Calculated properties

crystal  case  functional  result
TS2 of the aqueous Ti(OH)$_3$-OTi(OH)$_3$ + F⁻ reaction (Ti–O cleavage, cluster model of TiO$_2$)  2 further explicit waters, etchant at 1 mol/L, a path on which the metal first binds the new group; at this point: Ti-O breaks  ωB97M-V/SMD//B3LYP-D4  WBI(Ti–O_leaving) 0.08; intrinsic atomic orbital partial charge on the central titanium atom 1.54 e; intrinsic atomic orbital (IAO) charge of the departing oxygen -0.77 e
the second transition state in the aqueous cleavage of the Ti-O bond of Ti(OH)3-OSi(OH)3 (a cluster model of a silicate of Ti) by H3PO4  3 further explicit waters, etchant at 1 mol/L, a path on which the metal first binds the new group; at this point: Ti-O forms  ωB97M-V/SMD//B3LYP-D4  WBI(Ti–O_leaving) 1.02; intrinsic atomic orbital partial charge on the central titanium atom 1.53 e; intrinsic atomic orbital (IAO) charge of the departing oxygen -0.84 e; Wiberg bond index of the forming Ti–O bond 0.04
transition state of OH⁻-mediated Ti-O bond scission in Ti(OH)F$_2$-OTi(OH)$_3$ (a TiO$_2$ cluster model) in aqueous solution  3 further explicit waters, etchant at 1 mol/L, hydrolysis; at this point: Ti-O breaks  ωB97M-V/SMD//B3LYP-D4  WBI(Ti–O_leaving) 0.06; intrinsic atomic orbital partial charge on the central titanium atom 1.45 e; intrinsic atomic orbital (IAO) charge of the departing oxygen -0.85 e
the second transition state in the aqueous cleavage of the Ti-O bond of Ti(OH)F2-OTi(OH)3 (a cluster model of TiO2) by H3PO4  3 further explicit waters, etchant at 1 mol/L, a path on which the metal first binds the new group; at this point: Ti-O forms  ωB97M-V/SMD//B3LYP-D4  WBI(Ti–O_leaving) 1.04; intrinsic atomic orbital partial charge on the central titanium atom 1.58 e; intrinsic atomic orbital (IAO) charge of the departing oxygen -0.67 e; Wiberg bond index of the forming Ti–O bond 0.07